Compound; System; Theory; Instantaneous E_k of Al in the surface-normal direction at 8.76 fs [eV]; Instantaneous E_k of Al in the surface-normal direction at 18.08 fs [eV]; Instantaneous E_k of Al in the surface-normal direction at 26.19 fs [eV]; Instantaneous E_k of Al in the surface-normal direction at 36.62 fs [eV]; Instantaneous E_k of Al in the surface-normal direction at 48.27 fs [eV]; Instantaneous E_k of Al in the surface-normal direction at 59.4 fs [eV]
initially bare Al(111), then modified (added O: 1.2 per nm²); recoil ejection of Al from the surface, kick along the outward normal to the Al atom, which has 9 Al-Al and 1 Al-O bonds to the surface and lies 0.76 Å below the highest atom, 0.83 nm² cell at 0 K, one trajectory after a recoil of 5.224 eV; r2SCAN molecular dynamics; 4.84; 4.40; 4.00; 3.33; 2.55; 1.90